{"formula": "hydroxylated m-HfO2(-111) with terminal and bridging OH coverages of 2.3 and 2.3 nm⁻²", "case": "surface Hf atom (bonded to 7 O, and to Br of the adsorbate; 2.2 Å below the adsorbate-free surface's top heavy atom; one of 2 alike) beside intact adsorbed SiBr4, at a coverage of 0.76/nm²", "xc": "r2SCAN ΔSCF on r2SCAN+rVV10 geometries", "remark": "its lab check passed, but had no case like this; partly dissociated, with a bond stretched by over 18%; at best metastable, as a reacted form is lower; less sure for a transition metal in a compound", "Hf 4f7/2 chemical shift referenced to the substrate's own Hf 4f7/2 line [eV]": 0.15, "initial-state component of the Hf 4f7/2 binding energy shift with respect to the substrate line [eV]": 0.13, "relaxation contribution to the Hf 4f7/2 chemical shift with respect to the substrate peak [eV]": 0.02}